Computed values

Within r2SCAN+rVV10, a free-standing (101) film of 8 cation layers cut from polar orthorhombic (Pca21) ZrO2 (polar axis c, with 4 H2O taken up on each face per 37 Å² cell) (remark: not checked against measurements; it may have no barrier to the lower form; some molecules are loosely bound and turn easily; sensitive to the arrangement of H; only metastable) is found to have a vacuum-level shift on going from the negatively to the positively polarised face of -2.91 eV and an ionisation energy change ΔIE from the bare film (bulk band-edge reference, two-face average) of -0.72 eV.
Within LDA on r2SCAN+rVV10 geometries, a slab model of the orthorhombic Pca21 HfO2 (001) surface (free-standing, 6 cation layers) (polar axis c, in-plane lattice relaxed, with areas as cut, with 1 × (OH⁻ added on the positive face and H⁺ added on the negative face) per 26 Å² cell) (remark: not checked against measurements; sensitive to the arrangement of H) is found to have a vacuum-level shift on going from the negatively to the positively polarised face of 0.13 eV.